With r2SCAN, we obtain for monoclinic Li6NClF2 in C2/m a conduction-band effective mass along the bc-plane normal of 0.41 m₀, an electron effective mass along the b axis of 0.58 m₀ and an electron effective mass along c of 0.73 m₀.
With r2SCAN+rVV10, we obtain for trigonal RbAgPdCl6 in P312 an effective mass of electrons in the (001) plane of 6.8 m₀ and an electron effective mass along c of 6.3 m₀.